Calculated properties

## w-aluminum nitride, silicon–scandium defect pair (Si<sub>Al</sub>–Sc<sub>Al</sub>), charge-state-specific ground-state geometry
r2SCAN results
remark: not checked against measurements
P<sub>min</sub> (q = 0), lowest principal value of the elastic dipole tensor P<sub>ij</sub> (P > 0 for expansion): 6.2 eV
median of the three elastic dipole tensor eigenvalues for the defect with charge 0 (positive when the crystal tends to expand): 7.3 eV
largest eigenvalue of the defect force-dipole tensor at charge 0 (positive when the defect expands the lattice): 9.4 eV

## ordered Hf<sub>0.5</sub>Zr<sub>0.5</sub>O<sub>2</sub> (Pc), yttrium–tungsten defect pair (Y<sub>Hf</sub>–W<sub>Hf</sub>), polar orthorhombic structure, Hf and Zr in alternate (001) atomic planes, charge -1, spin quantum number 1, close to C1 point symmetry
r2SCAN on HSE06 geometries results
total spin population on the Hf atoms: 0.03 electrons
total spin population on the O atoms: 0.42 electrons
total spin population on the W atoms: 1.47 electrons
total spin population on the Y atoms: 0.00 electrons
total spin population on the Zr atoms: 0.07 electrons

## amorphous multicomponent oxide with In, Ga and Zn cations in a mole ratio of 3:1:2, O atom (bonded to 4 In; 2.68 Å from the defect) at an O vacancy (charge +2; the missing O was bonded to 2 In, 1 Ga and 1 Zn; nearest metals In at 2.0 Å, Ga at 2.1 Å, In at 2.6 Å, Zn at 2.8 Å and Zn at 3.2 Å)
r2SCAN results
remark: not checked against measurements; a learned potential made the glass; includes a lasting rearrangement of the glass; without the cell's charged background, about 0.2 eV higher per unit of positive charge; with the core hole its sign may differ
initial-state O 1s core-level shift (CLS) from the mean O binding energy in the defect-free film: 0.33 eV
initial-state contribution to the O 1s binding energy shift, referenced to the same atom with no defect present: 0.64 eV

## amorphous multicomponent oxide with In, Ga and Zn cations in a mole ratio of 1:1:4, Zn atom (bonded to 4 O at 1.94 to 2.02 Å) (the higher in coupling of 2 such), melt-quench model no. 6, without defects
r2SCAN with semicore states results
remark: such values missed their lab check; a learned potential made the glass
zinc-67 quadrupolar coupling C_Q: 24.6 MHz

## adsorbate-free Pd(111), C atom (in C6H18N3Si; bonded to 3 H and N; 3.3 Å above the adsorbate-free surface's top heavy atom) of reacted SiH(NMe2)3 (split into C6H18N3Si (on Pd) and H (on Pd)), adsorbed at a surface density of 0.95 × 10¹⁴ per cm²
r2SCAN+rVV10 results
remark: other products may be lower
min. C-H bond distance: 1.09 Å
largest bond length d(C–H): 1.10 Å
C–N bond length: 1.45 Å

## dried amorphous SiO2, with strained, exposed Si and 1.4 free OH per nm², reaction O-H* + SiH3(NiPr2) → O-SiH3* + HNiPr2 (first ligand exchange), calculated in a cell of 1.45 square nanometers
transition-state theory on HSE06-D3(BJ)//r2SCAN+rVV10 with a ωB97M-V cluster correction results
remark: r2SCAN+rVV10 missed its lab check on barriers; a more strongly bound state lies off this path; may bind too strongly, as part of the slab is held; one patch of a glass that a learned potential made; the gas binds more strongly elsewhere, from where a barrier would be higher
log10(k/s⁻¹) from the adsorbed state at 100 °C: 8.1
log10(k/s⁻¹) from the adsorbed state at 200 °C: 8.9
log10(k/s⁻¹) from the adsorbed state at 300 °C: 9.5
log10(k/s⁻¹) from the adsorbed state at 400 °C: 9.9

## molybdenum phosphide (MoP) (P-6m2), vacancy-mediated migration of germanium, replacing molybdenum, with a molybdenum-site vacancy as its partner
PBEsol on r2SCAN geometries results
remark: not checked against measurements; a structure wasn't relaxed in its final electronic state; an upper bound; activation energies built on it missed their lab check
in-plane migration barrier, (001) plane: 3.85 eV
E<sub>m</sub> (3D), upper bound: 4.91 eV
peak energy of the highest impurity–vacancy exchange step, measured from the most strongly bound impurity–vacancy pair: 3.85 eV

## Mo_5/β-Si<sub>3</sub>N<sub>4</sub>(10-10) with surface NH<sub>2</sub> and NH densities of 4.5 and 4.5 nm⁻², respectively, unreacted with the surface
rev-vdW-DF2 results
remark: the same calculation in r2SCAN+rVV10 missed its lab check; the flat form isn't level
total energy difference, heaped or upright configuration minus flat-lying configuration: -1.78 eV